First-principles data

When the reaction H(g) + Cl* → HCl(g) (abstraction by a radical) at a surface Si atom on 3C-SiC(001)-2×1 with H on all other surface sites (adjacent Si-H group, surface supercell of 1.52 nm²) is calculated with r2SCAN+rVV10 (remark: this method missed its lab check on barriers), the activation energy with respect to the adsorbed reactant is 0.40 eV, the apparent barrier referenced to separated reactants is 0.33 eV, the ΔE‡_rev (adsorbed products) is 0.55 eV and the overall activation energy, largest rise from any state to a later one, with desorption included is 0.40 eV.

We ran HSE06-D3(BJ)//r2SCAN+rVV10 with a ωB97M-V cluster correction on the etch step (*Ge)(*Si)(*SiH)GeH + HCl(g) → (*Ge)(*Si)GeHCl + *SiH2 (HCl breaking the Ge-Si dimer bond) on Si0.5Ge0.5(100)-(2×1), with one H on each dimer atom (at the Ge that starts bonded to H at 1.54, Si at 2.40, Si at 2.46 and Ge at 2.44 Å, whose 2.46 Å bond breaks, 1.22 nm² cell) (remark: r2SCAN+rVV10 missed its lab check on barriers; a lower path may exist; one random arrangement of the alloy) and found that its reaction barrier measured from the adsorbed initial state is 1.70 eV, its ΔE‡ measured from the separated reactants is 1.49 eV, its back-reaction barrier is 2.22 eV and its effective activation energy E_a,eff (greatest rise from any state to any later state) is 1.70 eV.

We ran RPBE//r2SCAN+rVV10 on the etch step CF4(g) → CF3 (near the surface, with no covalent bond to it) + F (on 1 Cu), with the surface's Cu-Cu and Cu-Cu formed (CF4 breaking its C-F bond) on clean (111) facet of Cu2O (1.24 nm² slab model) (remark: not checked against measurements; the surface is metastable, as it has a lower form) and found that its reaction barrier measured from the adsorbed initial state is 1.49 eV, its ΔE‡ measured from the separated reactants is 1.75 eV, its back-reaction barrier is -0.07 eV and its effective activation energy E_a,eff (greatest rise from any state to any later state) is 1.81 eV.

When the etch step (*Si)(*SiH)2Si• + SF4(g) → (*Si)(*SiH)2SiF + SF3(g) (the dangling bond taking F from SF4) on (110)-oriented silicon in which every top surface atom carries one H atom (1.25 nm² slab model) is calculated with RPBE//r2SCAN+rVV10 (remark: r2SCAN+rVV10 missed its lab check on barriers; semilocal DFT tends to lower or remove radicals' barriers), the reaction barrier measured from the adsorbed initial state is 0.31 eV, the ΔE‡ measured from the separated reactants is 0.55 eV, the ΔE‡_rev (adsorbed products → TS) is 2.21 eV and the overall activation energy (maximum energy rise from any state to any later state, desorption included) is 0.55 eV.

When the ligand transfer F* + GaCl3 → Cl* + GaFCl2, which hands Cl to a top In atom (originally bonded to 3 O and 3 F) on fluorinated bixbyite In2O3(111), with 3.4 F per nm² (1.78 nm² cell) is calculated with rev-vdW-DF2//r2SCAN+rVV10 (remark: r2SCAN+rVV10 missed its lab check on barriers; a higher saddle may lie on the way; the reagent may bind far more strongly at the surface's O), the reaction barrier with respect to the adsorbed reactant is 1.32 eV.

We ran r2SCAN+rVV10 on the reaction Si-C + CH3OH → Si-OCH3 + H-C of one molecule with one Si-C bond in amorphous SiOCN with 11% H (modelled as Si40O40N18C10H14) (at the bond with the lowest transition state found) (remark: barely checked against measurements; the glass is a bond-switching model; probably about 0.2 eV too low, to judge by coupled cluster on molecules) and found that its barrier to reaction from the molecule's energetically most favourable state beside the bond is 0.11 eV.

We ran HSE06-D3(BJ)//r2SCAN+rVV10 on the etch step (*Ge)3GeH + MeOH(g) → (*Ge)3Ge(OCH3) + H2(g) (MeOH replacing H) on (111)-oriented germanium in which every top surface atom carries one H atom (1.25 nm² slab model) (remark: r2SCAN+rVV10 missed its lab check on barriers) and found that its reaction barrier measured from the adsorbed initial state is 1.76 eV, its ΔE‡ measured from the separated reactants is 1.55 eV, its ΔE‡_rev (adsorbed products → TS) is 1.65 eV and its overall activation energy (maximum energy rise from any state to any later state, desorption included) is 1.76 eV.

We ran r2SCAN+rVV10 on the ligand transfer F* + HCOOH → HCOO* + HF, which hands HCOO to a top Sc atom (originally bonded to 5 F) on ScF3(100) at its fivefold site (1.62 nm² cell) (remark: this method missed its lab check on barriers; a lower path may exist) and found that its reaction barrier with respect to the adsorbed reactant is 1.66 eV, its energy of the TS referenced to the separated reactants is -0.16 eV and its barrier for the reverse step, starting from the adsorbed products is 1.36 eV.

When the etch step COF2(g) → COF (on 1 As) + F (on 1 Ga) (COF2 breaking its C-F bond) on clean (110) facet of GaAs (1.35 nm² slab model) is calculated with HSE06-D3(BJ)//r2SCAN+rVV10 (remark: not checked against measurements; the path starts from an adduct; the saddle covers only a later part of the step), the reaction barrier measured from the adsorbed initial state is 0.39 eV, the ΔE‡ measured from the separated reactants is -0.05 eV and the effective activation energy E_a,eff (greatest rise from any state to any later state) is 0.39 eV.

We ran HSE06-D3(BJ)//r2SCAN+rVV10 with a ωB97M-V cluster correction on the etch step (*O)2SiF2 + FNO(g) → (*O)SiF3 + *ONO (FNO breaking the Si-O back bond; once the site has reacted with 1 HF) on amorphous SiO2 with a surface F coverage of 4.1 nm⁻² (Si site with initial bond lengths Si-F 1.56, 1.57 Å and Si-O 1.60, 1.60 Å, breaking the 1.60 Å bond, 1.45 nm² cell) (remark: r2SCAN+rVV10 missed its lab check on barriers; a lower path may exist; one patch of a glass that a learned potential made; one site of one small amorphous model; the surface is metastable, as it has a lower form) and found that its reaction barrier measured from the adsorbed initial state is 0.37 eV, its ΔE‡ measured from the separated reactants is 0.08 eV, its back-reaction barrier is 0.19 eV and its effective activation energy E_a,eff (greatest rise from any state to any later state) is 0.37 eV.

When the ligand transfer F* + Sn(acac)2 → acac* + SnF(acac), which hands acac to a top Hf atom (originally bonded to 5 F and 1 O) on a-HfO2 with 6.7 F/nm² (A = 1.19 nm² per surface cell) is calculated with ωB97M-V//r2SCAN+rVV10 (remark: r2SCAN+rVV10 missed its lab check on barriers; a higher saddle may lie on the way; a lower path may exist; one patch of a glass that a learned potential made; the saddle may be that of another motion; the surface is metastable, as it has a lower form), the reaction barrier with respect to the adsorbed reactant is 0.54 eV, the energy of the TS referenced to the separated reactants is -1.15 eV and the E_TS − E_intermediate for the reverse step is 0.63 eV.

When the reaction O-Sn(NMe2)3* + H2O → O-Sn(NMe2)2(OH)* + HNMe2 (co-reactant's ligand exchange; following O-H* + Sn(NMe2)4 → O-Sn(NMe2)3* + HNMe2; the grafted Sn is bonded to one O and one OH of the surface) on hydroxylated β-Ga2O3(010) with 5.8 terminal and 5.8 bridging OH/nm² (lateral cell area of 1.37 nm²) is calculated with RPBE//r2SCAN+rVV10 (remark: r2SCAN+rVV10 missed its lab check on barriers; a higher saddle may lie on the way; the reference surface relaxed to a lower form; the saddle may be that of another motion), the activation energy with respect to the adsorbed reactant is 1.27 eV, the apparent barrier referenced to separated reactants is 0.99 eV and the ΔE‡_rev (adsorbed products) is 0.70 eV.

We ran RPBE//r2SCAN+rVV10 on the reaction O-Y(MeCp)2* + H2O → O-Y(MeCp)(OH)* + MeCpH (co-reactant's ligand exchange; following O-H* + Y(MeCp)3 → O-Y(MeCp)2* + MeCpH; the grafted Y is bonded to one O and one OH of the surface) on hydroxylated bixbyite Y2O3(111) (3.1 bridging OH nm⁻²) (lateral cell area of 1.94 nm²) (remark: r2SCAN+rVV10 missed its lab check on barriers; the barrier may be largely the molecule's release from another site) and found that its activation energy with respect to the adsorbed reactant is 0.85 eV, its apparent barrier referenced to separated reactants is 0.36 eV and its ΔE‡_rev (adsorbed products) is 0.33 eV.

We ran r2SCAN+rVV10 on the reaction Zr-O + NH3 → Zr-NH2 + H-O of one molecule with one Zr-O bond in amorphous ZrSiO4 (at the bond with the lowest transition state found) (remark: barely checked against measurements; a learned potential made the glass; probably about 0.2 eV too low, to judge by coupled cluster on molecules; the search is unsure in glasses with a metal; the attacked bond doesn't fully break) and found that its barrier to reaction from the molecule's energetically most favourable state beside the bond is 0.84 eV.

We ran ωB97M-V//r2SCAN+rVV10 on the reaction O-Ti(NMe2)3* + H2O → O-Ti(NMe2)2(OH)* + HNMe2 (co-reactant's ligand exchange; following O-H* + Ti(NMe2)4 → O-Ti(NMe2)3* + HNMe2; the grafted Ti is bonded to two O and one OH of the surface) on amorphous Ta2O5 with 4.7×10¹⁴ OH/cm² (lateral cell area of 1.27 nm²) (remark: r2SCAN+rVV10 missed its lab check on barriers; a barrierless path may exist; a higher saddle may lie on the way; a lower path may exist; one patch of a glass that a learned potential made; other bonds change too) and found that its activation energy with respect to the adsorbed reactant is 0.53 eV, its apparent barrier referenced to separated reactants is -0.25 eV and its ΔE‡_rev (adsorbed products) is 0.80 eV.

We ran rev-vdW-DF2//r2SCAN+rVV10 on the reaction NH3 → NH2* + H* (dissociative adsorption) on bare MgO(100) (1.41 nm² cell) (remark: r2SCAN+rVV10 missed its lab check on barriers; the products lie above the transition state; the saddle covers only part of the step; the saddle may be that of another motion) and found that its reaction barrier referenced to the starting point of the path is 0.00 eV and its apparent barrier referenced to separated reactants is -0.22 eV.

We ran PBE0-D3(BJ) on r2SCAN+rVV10 geometries on the reaction Nb-O + H2S → Nb-SH + H-O of one molecule with one Nb-O bond in amorphous Nb2O5 network (at the bond giving the lowest saddle point located) (remark: barely checked against measurements; a learned potential made the glass; probably about 0.2 eV too low, to judge by coupled cluster on molecules; the search is unsure in glasses with a metal; the molecule may have easier ways to react; the attacked bond doesn't fully break; a higher saddle may lie on the way) and found that its barrier to reaction from the molecule's energetically most favourable state beside the bond is 0.19 eV.

When the etch step *GaCl2 + HCl(g) → *GaCl2-Cl + H (on 1 P), where Cl is shared with Ga (HCl splitting its H-Cl bond; once the site has reacted with 2 HCl) on clean GaP(110) slab (A = 1.25 nm² per surface cell) is calculated with r2SCAN+rVV10 (remark: not checked against measurements), the energy barrier referenced to an intermediate is 1.29 eV, the energy of the TS referenced to the separated reactants is -0.26 eV and the E_TS − E_intermediate for the reverse step is 1.66 eV.

When the reaction AlHMe2 → AlMe2* + H* (dissociative adsorption) on bare Ta(110) (1.23 nm² cell) is calculated with r2SCAN+rVV10 (remark: this method missed its lab check on barriers; no saddle was found), the reaction barrier referenced to the starting point of the path is 0.00 eV.

When the ligand transfer O* + COCl2 → O-COCl* + Cl*, which hands Cl to a top Al atom (originally bonded to 3 O) on amorphous Al2O3 at zero adsorbate coverage (A = 1.11 nm² per surface cell) is calculated with ωB97M-V//r2SCAN+rVV10 (remark: not checked against measurements; a higher saddle may lie on the way; one patch of a glass that a learned potential made; the ligand ends on another atom; the saddle covers only a later part of the step), the reaction barrier with respect to the adsorbed reactant is 0.60 eV and the energy of the TS referenced to the separated reactants is -0.95 eV.

We ran RPBE//r2SCAN+rVV10 on the reaction S-H* + WF6 → S-WF5* + HF (first ligand exchange) on zb-ZnS(110) at one H2S per top-layer Zn, with 1/3 of the H2S dissociated into SH and H (lateral cell area of 1.22 nm²) (remark: r2SCAN+rVV10 missed its lab check on barriers; the reference surface relaxed to a lower form) and found that its activation energy with respect to the adsorbed reactant is 0.91 eV, its apparent barrier referenced to separated reactants is 1.58 eV, its ΔE‡_rev (adsorbed products) is 1.09 eV and its overall activation energy, largest rise from any state to a later one, with desorption included is 1.58 eV.

When the reaction N-SiH(NMe2)2* + NH3 + NH3 → N-SiH(NH2)(NMe2)* + HNMe2 + NH3 (co-reactant's ligand exchange; following N-H* + SiH(NMe2)3 → N-SiH(NMe2)2* + HNMe2; the grafted Si is bonded to one NH of the surface) on (0001) face of β-Si3N4 bearing 6.0 NH2 and 6.0 NH per 100 Å² (lateral cell size 1.50 nm²) is calculated with rev-vdW-DF2//r2SCAN+rVV10 (remark: r2SCAN+rVV10 missed its lab check on barriers), the ΔE‡ relative to the adsorbed reactants is 1.48 eV, the E(TS) − E(separated reactants) is 0.83 eV and the ΔE‡_rev (adsorbed products → TS) is 1.23 eV.

When the reaction SiH2Cl2(g) → SiHCl2* + H* (dissociative adsorption; SiHCl2 goes to the Sn atom and H to the Ge atom) at the two atoms of one dimer (bare Ge and bare Sn) on H-terminated Ge(001)-(2×1) except at the reaction site (lateral cell area of 2.56 nm²) is calculated with RPBE//r2SCAN+rVV10 (remark: r2SCAN+rVV10 missed its lab check on barriers; one fragment hasn't reached its own site; the saddle may be that of another motion), the forward barrier from an intermediate state is 0.67 eV, the apparent barrier referenced to separated reactants is 0.80 eV and the ΔE‡_overall, largest rise from any state to a subsequent one is 0.80 eV.

We ran r2SCAN+rVV10 on the reaction W-O + H2O → W-OH + H-O of one molecule with one W-O bond in amorphous WO3 (at one 1.94 Å bond picked as typical, with the attacked W bonded to 6 O, and the leaving O to 2 W at an angle of 121° to the bond) (remark: barely checked against measurements; a learned potential made the glass; other bonds change too; its cells are open ones, with large voids; probably about 0.2 eV too low, to judge by coupled cluster on molecules; the search is unsure in glasses with a metal; the highest of 2 saddles; includes the molecule's move from another atom, where it may react more easily; a higher saddle may lie on the way) and found that its barrier to reaction from the molecule's energetically most favourable state beside the bond is 1.49 eV.

When the etch step *TiF + HF(g) → *TiF-F + H (on 1 O) (HF splitting its H-F bond) on fluorinated anatase TiO2(001), with 4.7 terminal F per nm² (1.28 nm² cell) is calculated with r2SCAN+rVV10 (remark: not checked against measurements; a higher saddle may lie on the way; the saddle covers only a later part of the step), the reaction barrier with respect to the adsorbed reactant is 0.36 eV, the energy of the TS referenced to the separated reactants is -0.30 eV and the max_(i<j) (E_j − E_i) along the reaction path is 0.36 eV.

When the reaction ZnEt2 → ZnEt* + Et* (dissociative adsorption) on bare (-111) surface of monoclinic ZrO2 (lateral cell size 1.33 nm²) is calculated with rev-vdW-DF2//r2SCAN+rVV10 (remark: r2SCAN+rVV10 missed its lab check on barriers; a lower path may exist; the saddle may be that of another motion), the ΔE‡ relative to the adsorbed reactants is 0.64 eV, the E(TS) − E(separated reactants) is -0.51 eV, the energy barrier in the reverse direction is 0.06 eV and the effective activation barrier E_eff (maximum height of any state above any preceding state) is 0.64 eV.

When the etch step HF(g) → F (on 3 Ni) + H (on 3 Ni) (HF breaking its H-F bond) on (111)-oriented nickel with a clean surface (A = 0.83 nm² per surface cell) is calculated with r2SCAN+rVV10 (remark: not checked against measurements), the reaction barrier with respect to the adsorbed reactant is 0.48 eV, the energy of the TS referenced to the separated reactants is 0.22 eV, the transition-state energy relative to the final state, E_TS − E_FS is 1.41 eV and the max_(i<j) (E_j − E_i) along the reaction path is 0.48 eV.

We ran rev-vdW-DF2//r2SCAN+rVV10 on the reaction AsH2C(CH3)3(g) + CH3* → AsHC(CH3)3* + CH4(g) (exchange with a surface group; the molecule's H atom bonds to the surface group's C atom, and the rest of the molecule stays on the surface) at a surface Al atom on otherwise adsorbate-free AlAs(110) surface (adjacent As-H group, surface supercell of 1.36 nm²) (remark: not checked against measurements) and found that its activation energy with respect to the adsorbed reactant is 1.08 eV, its apparent barrier referenced to separated reactants is -0.02 eV and its ΔE‡_rev (adsorbed products) is 0.86 eV.

We ran r2SCAN+rVV10 on the reaction Al-N + NH3 → Al-NH2 + H-N of one molecule with one Al-N bond in amorphous Al3O3N (at one 1.91 Å bond picked as typical, with the attacked Al bonded to 1 O and 3 N, and the leaving N to 4 Al at angles of 87°, 113° and 114° to the bond) (remark: barely checked against measurements; a learned potential made the glass; other bonds change too; probably about 0.2 eV too low, to judge by coupled cluster on molecules; the search is unsure in glasses with a metal; includes the molecule's move from another atom, where it may react more easily; the attacked bond doesn't fully break) and found that its barrier to reaction from the molecule's energetically most favourable state beside the bond is 1.48 eV.

We ran r2SCAN+rVV10 on the reaction N2H4 → NHNH2* + H* (dissociative adsorption) on unpassivated InAs(110) surface (lateral cell area of 1.57 nm²) (remark: this method missed its lab check on barriers) and found that its activation energy with respect to the adsorbed reactant is 1.95 eV, its apparent barrier referenced to separated reactants is 0.69 eV and its reverse barrier height E_b,rev is 0.21 eV.

When the reaction Si-O + NH3 → Si-NH2 + H-O of one molecule with one Si-O bond in amorphous SiOₓ with x = 1.5 (modelled as Si44O66) (at the bond with the lowest transition state found) is calculated with r2SCAN+rVV10 (remark: barely checked against measurements; the glass is a bond-switching model; probably about 0.2 eV too low, to judge by coupled cluster on molecules), the barrier to reaction from the molecule's energetically most favourable state beside the bond is 1.04 eV.

We ran RPBE//r2SCAN+rVV10 on the etch step (*NH)2(*O)SiF + HF(g) + HF(g) → (*NH)(*O)SiF2 + *NH2 + HF(g) (HF breaking the Si-N back bond, with a second HF as the proton's relay) on NH2/OH/NH-terminated a-Si2N2O (1.7, 3.4 and 3.4 groups/nm², respectively) (at the Si initially coordinated to one F (1.59 Å), one O (1.64 Å) and two N (1.69, 1.71 Å), cleavage of its 1.71 Å bond, 1.18 nm² surface cell) (remark: r2SCAN+rVV10 missed its lab check on barriers; a higher saddle may lie on the way; a proton is already shared or passed in the adsorbed state; its edge-sharing tetrahedra may be unusually reactive; one patch of a glass that a learned potential made; one site of one small amorphous model; the saddle covers only a later part of the step; the saddle covers only part of the step; the surface is metastable, as it has a lower form) and found that its reaction barrier measured from the adsorbed initial state is 0.93 eV.